DFT results

crystal, space group, case, functional, remark, result, measured
SrGe₂F₆, C2/m, -, r2SCAN+rVV10, -, nearest neighbours (Ge–F) 1.84 Å; nearest neighbours (Sr–F) 2.48 Å, -
Li₃VO₄·6H₂O, R3, -, r2SCAN, -, highest phonon frequency 3289 cm-1; highest longitudinal phonon frequency at gamma 3259 cm-1; mean phonon frequency 988 cm-1; Debye temperature of the mean phonon frequency 1896 K; widest phonon gap 1273 cm-1; zero point energy 183.8 meV/atom, -
Sr₃Ga₃SbSi₂O₁₄, P321, -, r2SCAN, without LO-TO splitting, highest zone-center phonon frequency 999 cm⁻¹, -
La₂SiO₄(CO₃), P1̄, -, r2SCAN, without LO-TO splitting, highest zone-center phonon frequency 1466 cm⁻¹, -
Cs₂CoSe₂, Ibam, -, r2SCAN+rVV10, -, nearest neighbours (Co–Se) 2.45 Å; nearest neighbours (Cs–Se) 3.57 Å, -
MnSb₂O₄, P4₂/mbc, -, r2SCAN+U, -, rms displacement along one axis at 298 K (Mn) 0.107 Å; rms displacement along one axis at 298 K (Sb) 0.112 Å; rms displacement along one axis at 298 K (O) 0.128 Å, -
MgGeN₂, I4̄2d, at 300 kelvin, r2SCAN, -, lattice thermal conductivity (a) 66 W/(m K); lattice thermal conductivity (b) 66 W/(m K); lattice thermal conductivity (c) 71 W/(m K), -
CdPdF₆, R3̄, -, r2SCAN, -, energy above hull 0.0 meV/atom; cohesive energy 3.17 eV/atom; density 5.12 g/cm³, "density = 5.16 g/cm³ (LiSbF6 type, X-ray)"
rhombohedral graphite (C), R3̄m, at 600 kelvin, r2SCAN+rVV10, "Its ground state's k-mesh showed a gap that its calculated bands lack, so these runs had an insulator's smearing and k-points, and their numbers may be far off", median free path (heat carriers) 59 nm; median speed (heat carriers) 12 km/s; median lifetime (heat carriers) 3.4 ps, -
Zn(IO3)(OH), Cc, -, r2SCAN and r2SCAN+rVV10, -, electronic permittivity 3.34; ionic permittivity 5.04; refractive index 1.83; birefringence 0.091; reflectance below the gap 0.086; electronic polarisability 10.1 Å³ per formula unit, -
Cu2HgSnTe2Se2, C2, -, r2SCAN+SOC, "The undoped crystal's own electrons and holes change the coefficient by 10 μV/K or more up to 10¹⁹ per cm³ at 300 K, up to 10²⁰ at 600 K and up to 10²⁰ at 900 K, and the second set's often at heavier doping and lower temperature too. Those values, of which some even have their sign reversed, hang on the overlap, and on giving electrons and holes the same relaxation time. r2SCAN can close a real gap. HSE06 gives these bands a gap of 0.27 eV", "undoped conductivity over relaxation time (best conducting, 300 K) 1.8 ×10¹⁸ per Ω m s; undoped conductivity over relaxation time (best conducting, 600 K) 4.5 ×10¹⁸ per Ω m s; undoped conductivity over relaxation time (best conducting, 900 K) 8.2 ×10¹⁸ per Ω m s; undoped conductivity over relaxation time (second, 300 K) 1.8 ×10¹⁸ per Ω m s; undoped conductivity over relaxation time (second, 600 K) 4.5 ×10¹⁸ per Ω m s; undoped conductivity over relaxation time (second, 900 K) 8.0 ×10¹⁸ per Ω m s", -
BaSn₂S₅, Pccn, -, r2SCAN+rVV10, -, formation energy -1.05 eV per atom, -
HfZrTiNi₃PdAs₄, Pm, -, HSE06+SOC, -, "undoped Seebeck coefficient (best conducting, 300 K) 4 μV/K; undoped Seebeck coefficient (best conducting, 600 K) 16 μV/K; undoped Seebeck coefficient (best conducting, 900 K) 26 μV/K; undoped Seebeck coefficient (second, 300 K) -20 μV/K; undoped Seebeck coefficient (second, 600 K) -44 μV/K; undoped Seebeck coefficient (second, 900 K) -65 μV/K", -
galena (PbS), Fm3̄m, -, HSE06+SOC, -, undoped Seebeck coefficient with scattering by density of states (300 K) 22 μV/K; undoped Seebeck coefficient with scattering by density of states (600 K) 10 μV/K; undoped Seebeck coefficient with scattering by density of states (900 K) 1 μV/K, -
wurtzite BeTe, P6₃mc, -, r2SCAN, -, strongest Raman line 453 cm-1; strongest Raman line percent of area 37; strongest Raman line efficiency 220 ×10⁻⁹ per cm per sr; total Raman efficiency 580 ×10⁻⁹ per cm per sr; mean electronic permittivity 6.83, "BeTe (zinc blende, F-43m): electronic permittivity = 7 (298 K, infrared reflection)"
Sr₃ZnSb₂O₉, P3̄m1, -, r2SCAN+SOC, -, undoped Seebeck coefficient (900 K) -645 μV/K, -
gahnite (ZnAl₂O₄), -, p-type conduction, r2SCAN+SOC, -, highest power factor over relaxation time (300 K) 33 ×10¹⁰ W/(m K² s); highest power factor over relaxation time (600 K) 66 ×10¹⁰ W/(m K² s); highest power factor over relaxation time (900 K) 82 ×10¹⁰ W/(m K² s), -
FeB-type ZrGe, -, -, r2SCAN, -, resistivity rise at 300 K 0.37 % per K; resistivity at 77 K 3.6 μΩ cm; resistivity of 8nm wire along best of three axes at 300 K 72 μΩ cm; current weighted mean free path at 300 K 18 nm; Drude lifetime at 300 K 32 fs; electronic thermal conductivity by Wiedemann Franz at 300 K 27 W/(m K), -
C₁₂H₆N₂O₄Pb, Pmn2₁, -, r2SCAN and r2SCAN+rVV10, signs depend on the cell's orientation, ions' part of the Pockels coefficient (r33) -6.50 pm/V; ions' part of the Pockels coefficient (r23) 4.28 pm/V; ions' part of the Pockels coefficient (r42) 1.80 pm/V; ions' part of the Pockels coefficient (r13) 1.45 pm/V; ions' part of the Pockels coefficient (r51) 0.97 pm/V, -
Mg₂TaN₃, Cmc2₁, -, r2SCAN, -, largest shear thickness coupling k2 21.8 %; largest clamped film e31f 1.74 C/m²; largest harvesting figure 27.5 GPa, -
AuF, P2₁/m, at 600 kelvin, r2SCAN+rVV10, -, lattice thermal conductivity within one 100 nm grain (a) 0.86 W/(m K); lattice thermal conductivity within one 100 nm grain (b) 8.9 W/(m K); lattice thermal conductivity within one 100 nm grain (c) 1.4 W/(m K), -
K2CuBr3, Pnma, -, r2SCAN+rVV10, -, volume 28.9 Å³ per atom, -
C₂H₆N₄O, P2₁/c, -, r2SCAN+rVV10, -, vibrational free energy (50 K) 217 meV/atom; vibrational free energy (100 K) 215 meV/atom; vibrational free energy (200 K) 209 meV/atom; vibrational free energy (298 K) 199 meV/atom; vibrational free energy (600 K) 147 meV/atom; vibrational free energy (1000 K) 42 meV/atom, -
Mg₂SnGeP₄, I4̄, at 300 kelvin, r2SCAN, -, median free path (heat carriers) 210 nm; median speed (heat carriers) 2.9 km/s; median lifetime (heat carriers) 68 ps, -